Computed values

With ωB97M-V//r2SCAN+rVV10, we obtain for the reaction O-H* + SiMe3(NEt2) → O-SiMe3* + HNEt2 (SiMe3(NEt2) = (diethylamino)trimethylsilane) on a-Al₂O₃ with a surface OH coverage of 7.2 per nm² (1.11 nm² cell) (remark: not checked against measurements; one patch of a glass that a learned potential made; the slab has a lower form) a reaction energy before product desorption, relative to the separated reactants of -1.49 eV, an energy of the separated products relative to the separated reactants of -1.10 eV and a product desorption energy of 0.39 eV.
With r²SCAN, we obtain for interstitial B at the Σ11 (113)[1-10] symmetric tilt grain boundary in fluorite CoSi2 (1.07 solute atoms per nm²) (remark: not checked against measurements) a segregation energy from the same sort of site in bulk CoSi₂ (negative if bound) at the most stable site of -1.56 eV.
With HSE06, we obtain for the (-122) twin boundary in monoclinic HfO2 (remark: from thin grains and few k-points, so it can be tenths of an eV off; the two grains' band edges are offset, which narrows the gap) a calculated gap energy Eg of 5.45 eV, a highest occupied eigenvalue relative to the bulk VBM of 0.03 eV and a lowest unoccupied level relative to the bulk conduction band minimum of 0.08 eV.
Calculations on interstitial carbon in monoclinic zirconium dioxide (charge -1, spin 1/2, about C1 symmetry, nucleus: O with 4 Zr at 2.16 to 2.31 Å, 2.69 Å from the atom with the most spin) with HSE06 (remark: this charge is never the stable one) yield an integrated p spin density inside the atomic PAW sphere of 0.026 electrons.
Calculations on the band of the rock of CH3 bonded to C (mixed with the O-C stretch of CH3 bonded to O; C-C stretch of CH2 bonded to C and Si; the higher in wavenumber of 2 such; one mode per cell) at the reacting site after the step O-H* + Si(nPr)(OMe)3 → O-Si(nPr)(OMe)2* + MeOH on OH-terminated amorphous SiO₂ (4.1 OH nm⁻²) (1.5 nm² cell) with r2SCAN+rVV10 (remark: such values missed their lab check in r2SCAN+rVV10; one small patch, and a learned potential made the glass; the product may have lower forms) yield a harmonic frequency ω of 1083 1/cm.
With r2SCAN+rVV10, we obtain for a free-standing (001) film of 6 cation layers cut from monoclinic (P21/c) Hf0.5Zr0.5O2 (Hf and Zr in alternate planes, with 1 × (O added as a peroxide) on each face per 27 Å² cell) (remark: not checked against measurements; the k-mesh can miss a band edge) an electron affinity χ referenced to the bulk CBM on the side with the higher vacuum level of 3.56 eV and an electron affinity (EA) based on the bulk conduction band edge, on the side where the vacuum level is lower of 3.22 eV.
With HSE06, we obtain for interstitial B in a stack of amorphous HfO2 between TiN(001) electrodes with 5.2 more O per nm² (2.4 Å from the electrode's outer plane at interface 1, 8.6×10¹³ per cm²) (remark: one site in one model; includes a wider rearrangement of the stack; not checked against measurements) a formation energy at the electrode's Fermi level (against α-rhombohedral B) of -1.60 eV.
Calculations on gaseous TiF(OMe)3 with PBE0-D3(BJ) yield a magnitude of the dipole moment of 3.50 D, an E_HOMO of -8.15 eV, a calculated HOMO–LUMO gap of 7.23 eV, a vibrational zero-point energy of 334.5 kJ/mol, an entropy at 298 K and standard pressure of 472 J/(mol K) and a harmonic frequency of the strongest IR band of 1193 1/cm.